DFT results

formula, symmetry, system, measured, method, result
Ca2H3O6P, "P-62m, no. 189", "uniaxial strain ∥ [0001]: +3.6%, transverse dimensions constant", -, PBE0@PBE, calculated minimum direct band gap 4.290 eV
iron platinum, "R-3m, no. 166", magnetic ordering: ferromagnetic, "FePt (chemically ordered): ordered moment = 2.8 μB (for Fe, neutron diffraction)", PBEsol, "near-Fermi-level density of states (DOS, window half-width ≈ 0.4 eV) 0.918 states/eV per atom; spin polarization around the Fermi energy -49.63 %; maximum spin magnetic moment on a single atom 2.842 μB"
SrCa2F6, P-3m1, -1.2% biaxial strain in the (0001) plane, -, PBEsol, mean atomic volume 14.0 A^3/atom
CdS2Se2Zn3, "P3m1, no. 156", uniaxial strain ∥ [1-100]: +2.4%, -, Stillinger-Weber (force field), "E_strained − E_unstrained 3.527 meV atom⁻¹; uniaxial stress (+ tensile, − compressive) 2.149 GPa"